Calculated properties

Ni₄W (I4/mmm, #139)
functional: PBEsol+SOC
magnetic moment: 0.22 μ_B/atom

AgCo₂Ru (P3m1, #156)
functional: optB86b-vdW
magnetic moment: 0.73 μ_B/atom

Cu₂NiMn (I4̄m2, #119)
functional: LAK
magnetic moment: 1.09 μ_B/atom

NiRbCsO₂ (Cmcm, #63)
functional: r2SCAN
magnetic moment: 0.40 μ_B/atom

Ni₂VSi₂ (I4/mmm, #139)
functional: r2SCAN
magnetic moment: 0.22 μ_B/atom

Cd₃NiO₄ (Pmmm, #47)
functional: PBEsol
magnetic moment: 0.00 μ_B/atom

Mn₂Mg₂S₃Se (R3m, #160)
functional: PBEsol
remark: not the ground state
magnetic moment: 1.25 μ_B/atom

Fe₂RuIrSr₂Ge₄ (C222, #21)
functional: r2SCAN
magnetic moment: 0.50 μ_B/atom

Fe₂SrO₆ (P3̄1m, #162)
functional: r2SCAN+SOC
remark: not the ground state
magnetic moment: 0.67 μ_B/atom

MoV₂S₅Te (P3m1, #156)
functional: LDA
magnetic moment: 0.13 μ_B/atom

ReCaBr₅Cl (P1, #1), in the CaMnBr₅Cl lattice
functional: r2SCAN+rVV10
magnetic moment: 0.38 μ_B/atom

L12 GaFe₃, +1% biaxial strain parallel to (001)
functional: HSE06
magnetic moment: 2.10 μ_B/atom

Au₂TiMgSi₂ (P6̄m2, #187), in the MgScAu₂Si₂ lattice
functional: LDA
magnetic moment: 0.02 μ_B/atom

VKI₃ (P6₃/mmc, #194)
functional: PBEsol+SOC
remark: not the ground state
magnetic moment: 0.60 μ_B/atom

ZnCoPb₂O₂Se₂ (P3m1, #156)
functional: optB88-vdW+U
remark: not the ground state
magnetic moment: 0.38 μ_B/atom

Ti₂Ge₂O₇ (C2/m, #12), in the Ti₂Si₂O₇ lattice
functional: PBEsol
magnetic moment: 0.18 μ_B/atom

PtGdZnGe₂ (I4̄m2, #119)
functional: r2SCAN
magnetic moment: 1.41 μ_B/atom

MoTl₂Cl₆ (Fm3̄m, #225)
functional: MS2
magnetic moment: 0.22 μ_B/atom

PbAlMn (I4mm, #107)
functional: LDA (VWN)
magnetic moment: 0.98 μ_B/atom

AlCo₂Si (Fm3̄m, #225), +1.6% biaxial strain parallel to (110)
functional: HISS
magnetic moment: 0.37 μ_B/atom

Re₂NiO₈ (P3̄m1, #164)
functional: RS-DDH
magnetic moment: 0.18 μ_B/atom

Mn₈SeTe₇ (P3m1, #156)
functional: PBEsol
remark: not the ground state
magnetic moment: 2.46 μ_B/atom

ReFeNi (P3m1)
functional: r2SCAN+SOC
remark: not the ground state
magnetic moment: 1.03 μ_B/atom

MoSrF₆ (C2/m, #12)
functional: LDA
magnetic moment: 0.25 μ_B/atom

NiAuMn (I4mm, #107)
functional: r2SCAN
remark: not the ground state
magnetic moment: 1.51 μ_B/atom

RuPbTeO₆ (P312, #149), under 2.5 GPa
functional: CAM-B3LYP
magnetic moment: 0.22 μ_B/atom

CuAl2-type FeGe₂, +0.8% biaxial strain parallel to (110)
functional: OFR2
magnetic moment: 0.46 μ_B/atom

Bi₂CoO₆ (P3̄1m, #162), +2.4% strain applied along the [0001] axis
functional: r2SCAN
remark: doubtful: two programs disagree under PBEsol
magnetic moment: 0.34 μ_B/atom

Al₂Fe (Fmmm, #69)
functional: optB86b-vdW+SOC
magnetic moment: 0.00 μ_B/atom

Co₈Lu₃Yb (P4̄m2, #115)
functional: optB88-vdW
remark: 4f moments left out
magnetic moment: 0.51 μ_B/atom

SmTlSe2 (R-3m)
functional: r2SCAN
magnetic moment: 1.27 μ_B/atom

Zn₂BeMnO₄ (I4̄2m, #121), -1.6% strain applied along the [110] axis
functional: HSE06
magnetic moment: 0.62 μ_B/atom